Computed values

## monoclinic VPtSSe3 (#8), free-standing 2D crystal, 2 layers
rVV10 results
mean nearest-neighbour distance: 2.444 Å
vertical height h between the lowest and highest atoms: 9.045 Å
mean layer spacing: 5.701 Å

## orthorhombic CaPdBi(100) (#62), 3.7 Å film
r2SCAN results
mean nearest-neighbour distance: 2.705 Å
z_max − z_min of the slab's atomic positions: 2.896 Å
minimum atomic pair distance r_min: 2.687 Å

## TiCo3, film, in (0001) orientation,, about 8 Å thick, with Mn for the outermost Ti
PBEsol results
mean nearest-neighbour distance: 2.393 Å
vertical height h between the lowest and highest atoms: 6.009 Å
shortest interatomic distance between a substituted site and the remainder of the film: 2.341 Å

## hexagonal VAu3(0001) (#194), 9.2 Å film
PBEsol results
remark: not the ground state
mean nearest-neighbour distance: 2.778 Å
z_max − z_min of the slab's atomic positions: 7.028 Å
minimum atomic pair distance r_min: 2.744 Å

## monoclinic HfZrS3Se (#12), free-standing 2D crystal, 3 layers
r2SCAN+D3(BJ) results
mean nearest-neighbour distance: 2.566 Å
vertical height h between the lowest and highest atoms: 15.01 Å
mean layer spacing: 5.981 Å

## orthorhombic TiCo3Al2(010) (#65), 18.3 Å film
r2SCAN results
mean nearest-neighbour distance: 2.457 Å
z_max − z_min of the slab's atomic positions: 16.53 Å
minimum atomic pair distance r_min: 2.401 Å

## zircon-type EuCrO4(100), 3.6 Å film
PBEsol results
mean nearest-neighbour distance: 1.778 Å
z_max − z_min of the slab's atomic positions: 2.544 Å
minimum atomic pair distance r_min: 1.642 Å

## tetragonal FrLiPo(100) (#129), 10.3 Å film
HSE06 results
mean nearest-neighbour distance: 3.144 Å
z_max − z_min of the slab's atomic positions: 8.267 Å
minimum atomic pair distance r_min: 2.840 Å

## tetragonal Ta5W4Cu(110) (#123), 4.5 Å film
r2SCAN results
mean nearest-neighbour distance: 2.617 Å
z_max − z_min of the slab's atomic positions: 2.238 Å
minimum atomic pair distance r_min: 2.553 Å

## HfNiP (P63/mmc), (11-20) surface, 7.4 Å film
r2SCAN results
mean nearest-neighbour distance: 2.319 Å
z_max − z_min of the slab's atomic positions: 5.760 Å
minimum atomic pair distance r_min: 2.098 Å

## rutile ruthenium oxide(110), 6.3 Å film
r2SCAN results
mean nearest-neighbour distance: 1.907 Å
z_max − z_min of the slab's atomic positions: 5.727 Å
minimum atomic pair distance r_min: 1.843 Å

## La2PtPd2 (Immm), (010) surface, 13.3 Å film
r2SCAN results
mean nearest-neighbour distance: 2.815 Å
z_max − z_min of the slab's atomic positions: 12.99 Å
minimum atomic pair distance r_min: 2.657 Å

## trigonal Y2ZrZn3(10-10) (#164), 8.4 Å film
r2SCAN results
mean nearest-neighbour distance: 2.875 Å
z_max − z_min of the slab's atomic positions: 6.986 Å
minimum atomic pair distance r_min: 2.821 Å

## MnFe2B (I-4), (100) surface, 8.3 Å film
r2SCAN results
mean nearest-neighbour distance: 2.117 Å
z_max − z_min of the slab's atomic positions: 7.925 Å
minimum atomic pair distance r_min: 2.032 Å

## Cs2CrF6, film, in (110) orientation,, about 13 Å thick, with Br for the outermost F
PBEsol results
mean nearest-neighbour distance: 2.184 Å
vertical height h between the lowest and highest atoms: 13.60 Å
shortest interatomic distance between a substituted site and the remainder of the film: 2.480 Å

## Sc3In2Se6 (C2/m), (010) surface, 17.3 Å film
r2SCAN results
mean nearest-neighbour distance: 2.704 Å
z_max − z_min of the slab's atomic positions: 16.11 Å
minimum atomic pair distance r_min: 2.533 Å

## monoclinic Ca8Mg2Rh(001) (#12), 20.1 Å film
r2SCAN results
mean nearest-neighbour distance: 3.094 Å
z_max − z_min of the slab's atomic positions: 18.95 Å
minimum atomic pair distance r_min: 2.735 Å

## monoclinic Ti2Nb3Ru5(100) (#12), 6.5 Å film
r2SCAN results
mean nearest-neighbour distance: 2.549 Å
z_max − z_min of the slab's atomic positions: 4.995 Å
minimum atomic pair distance r_min: 2.490 Å

## monoclinic HfZrSe3Te (#12), free-standing 2D crystal, 3 layers
HSE06+D3 results
mean nearest-neighbour distance: 2.701 Å
vertical height h between the lowest and highest atoms: 16.87 Å
mean layer spacing: 6.571 Å

## trigonal CsCaSbBr6(11-20) (#149), 11.0 Å film
HSE06 results
mean nearest-neighbour distance: 2.832 Å
z_max − z_min of the slab's atomic positions: 10.40 Å
minimum atomic pair distance r_min: 2.604 Å

## tetragonal IrIn2O6(001) (#136), 19.7 Å film
r2SCAN results
mean nearest-neighbour distance: 1.961 Å
z_max − z_min of the slab's atomic positions: 17.68 Å
minimum atomic pair distance r_min: 1.875 Å

## tetragonal In2GaAsSb2(100) (#119), 4.4 Å film
r2SCAN results
mean nearest-neighbour distance: 2.616 Å
z_max − z_min of the slab's atomic positions: 3.584 Å
minimum atomic pair distance r_min: 2.582 Å

## cubic lithium superoxide(001) (#205), 9.6 Å film
r2SCAN results
mean nearest-neighbour distance: 1.555 Å
z_max − z_min of the slab's atomic positions: 6.868 Å

## monoclinic YAu3Ga2(100) (#12), 22.9 Å film
r2SCAN results
mean nearest-neighbour distance: 2.655 Å
z_max − z_min of the slab's atomic positions: 22.06 Å
minimum atomic pair distance r_min: 2.523 Å